First-principles data

ZnSe2O5 (Pbcn), holes
functional: r2SCAN + spin-orbit coupling
thermopower at 300 K for a doping level of 1e+18 cm⁻³: 564 μV K⁻¹
thermopower at 300 K for a doping level of 1e+19 cm⁻³: 367 μV K⁻¹
thermopower at 300 K for a doping level of 1e+20 cm⁻³: 181 μV K⁻¹
thermopower at 300 K for a doping level of 1e+21 cm⁻³: 50 μV K⁻¹

Ba(ClO$_3$)$_2$·H$_2$O (C2/c), free holes
functional: HSE06 + spin-orbit coupling
remark: The holes are so heavy that they may hop rather than move in bands, which the calculation assumes
thermopower at 300 K for a doping level of 1e+18 cm⁻³: 770 μV K⁻¹
thermopower at 300 K for a doping level of 1e+19 cm⁻³: 571 μV K⁻¹
thermopower at 300 K for a doping level of 1e+20 cm⁻³: 373 μV K⁻¹
thermopower at 300 K for a doping level of 1e+21 cm⁻³: 176 μV K⁻¹